Task: estimate the PBEsol result for the band of the O-H stretch of weakly hydrogen-bonded OH bonded to Si (the higher in wavenumber of 2 such; one mode per cell) at the reacting site after the step O-SiMe3* + MoO2Cl2 → O-MoO2Cl* + SiMe3Cl (earlier: SiMe3(NMe2) binds at O-H and loses NMe2 as HNMe2) on SiO2(101) (α-cristobalite, 4.9 single silanols/nm²) (cell area 1.6 nm²) (remark: the product may have lower forms).
Answer: mean length of the stretching bonds 0.978 Å